{"compound": "ZnKRbO2", "space_group": "I4mm", "method": "DFT-PBEsol", "orientationally averaged electronic relative permittivity εr,∞": 2.953, "directionally averaged long-wavelength refractive index": 1.718, "extraordinary minus ordinary refractive index": 0.121}
{"compound": "Zn4SSe2Te", "space_group": "I-4", "method": "GAM", "orientationally averaged electronic relative permittivity εr,∞": 6.688, "directionally averaged long-wavelength refractive index": 2.586}
{"compound": "BaMgSe2", "space_group": "Cm", "method": "DFT-r2SCAN", "orientationally averaged electronic relative permittivity εr,∞": 5.665, "directionally averaged long-wavelength refractive index": 2.380}
{"compound": "Be2ZnHgS4", "space_group": "P-42m", "system": "+1% biaxial strain in the (001) plane, other dimensions held", "method": "AK13", "orientationally averaged electronic relative permittivity εr,∞": 5.280, "directionally averaged long-wavelength refractive index": 2.298, "extraordinary minus ordinary refractive index": 0.053}
{"compound": "Be2Mg2Se3Te", "space_group": "R3m", "system": "+2% uniaxial strain along [1-100], other dimensions held", "method": "DFT-PBEsol", "remark": "doubtful", "orientationally averaged electronic relative permittivity εr,∞": 5.899, "directionally averaged long-wavelength refractive index": 2.429}
{"compound": "Zn7MgO8", "space_group": "P3m1", "method": "r²SCAN+D4", "orientationally averaged electronic relative permittivity εr,∞": 4.052, "directionally averaged long-wavelength refractive index": 2.013}
{"compound": "Cs2SeI4", "space_group": "I4/mmm", "method": "DFT (LDA)", "orientationally averaged electronic relative permittivity εr,∞": 4.622, "directionally averaged long-wavelength refractive index": 2.150}
{"compound": "InKP2S6", "space_group": "Imm2", "method": "DFT-r2SCAN", "orientationally averaged electronic relative permittivity εr,∞": 4.826, "directionally averaged long-wavelength refractive index": 2.197}
{"compound": "Lu4Ba3O9", "space_group": "R3", "system": "sheared by +2.25% between the [1-100] and [0001] axes", "method": "r²SCAN+D3(BJ)-ATM", "orientationally averaged electronic relative permittivity εr,∞": 4.012, "directionally averaged long-wavelength refractive index": 2.003}
{"compound": "AgSr2As", "space_group": "Fm-3m", "method": "HLE16", "remark": "doubtful", "orientationally averaged electronic relative permittivity εr,∞": 22.49, "directionally averaged long-wavelength refractive index": 4.743}
{"compound": "Bi2MgS6", "space_group": "C2/m", "method": "DFT-PBEsol", "remark": "doubtful", "orientationally averaged electronic relative permittivity εr,∞": 11.51, "directionally averaged long-wavelength refractive index": 3.393}
{"compound": "CuYBaS3", "space_group": "Cmcm", "system": "sheared by +3.38% between the [001] and [010] axes", "method": "DFT-PBEsol", "remark": "doubtful", "orientationally averaged electronic relative permittivity εr,∞": 7.004, "directionally averaged long-wavelength refractive index": 2.647}